DFT results

β-W(110)/rhombohedral Al₂O₃(011̄2) junction | r²SCAN+rVV10 | minimum atom–atom distance between film and substrate 2.18 Å | interface dipole potential step ΔV 1.40 eV
film of Cu₂ZnSiS₄(010) on rhombohedral InSe(0001) | r²SCAN+rVV10 with HSE06 band edges | VBO (Cu₂ZnSiS₄ relative to InSe) -0.106 eV | CBO (Cu₂ZnSiS₄ relative to InSe) 1.47 eV
interface between Ti₃Sr and amorphous SiO₂ | r²SCAN with HSE06 band edges (remark: a learned potential made the glass; doubtful) | hole barrier height 6.59 eV
HfO₂(010) [Pbca]/Ag₂BaSnSe₄(001) junction | r²SCAN+rVV10 | ideal work of separation (W_sep) 1.17 J m⁻² | minimum atom–atom distance between film and substrate 2.23 Å | interface dipole potential step ΔV -0.395 eV
Mg(0001)/Ni(111) junction | r²SCAN+rVV10 | ideal work of separation (W_sep) 2.86 J m⁻² | minimum atom–atom distance between film and substrate 2.43 Å | work function difference (Mg minus Ni) -1.10 eV
Cu on CdS(10-10) | r²SCAN with HSE06 band edges (remark: this method failed a lab check: a barrier's change between two contacts on one III–V crystal; this method failed a lab check: a barrier's change between two nitrides or other such compounds on Si or Ge) | electron barrier height 0.192 eV | hole barrier height 1.97 eV [observed: Cu on CdS: Schottky barrier for electrons = 0.5 eV (300 K, n-type; average where reported values spread)]
P63/mmc Zr(0001) on P-3m1 La2O3(0001) | r²SCAN+rVV10 with HSE06 band edges (remark: this method failed a lab check: a barrier's change between two metals on one substrate) | electron barrier height 1.04 eV | hole barrier height 4.23 eV
spinel ZnCr₂O₄ | r²SCAN | shear modulus 76 GPa | Young's modulus E 203 GPa
film of Bi₂Al₄O₉(001) on Sb₂S₃(101), fit 2 | r²SCAN+rVV10 with HSE06 band edges | VBO (Bi₂Al₄O₉ relative to Sb₂S₃) 0.351 eV | CBO (Bi₂Al₄O₉ relative to Sb₂S₃) 2.43 eV
Ru(0001)–ZnF₂(110) (rutile structure) interface | r²SCAN+rVV10 with HSE06 band edges | electron barrier height 1.75 eV
junction between AlN and AlₓGa₁₋ₓN (x = 0.5625), strained to AlN (0001) | HSE06 with spin–orbit coupling | CBO (Al₀.₅₆₂₅Ga₀.₄₃₇₅N relative to AlN) -0.743 eV | calculated band gap Eg of AlN 5.64 eV | calculated band gap Eg of Al₀.₅₆₂₅Ga₀.₄₃₇₅N 4.54 eV
film of PtP₂(110) on InSb(110) | r²SCAN+rVV10 with HSE06 band edges | VBO (PtP₂ relative to InSb) -0.294 eV | CBO (PtP₂ relative to InSb) 1.37 eV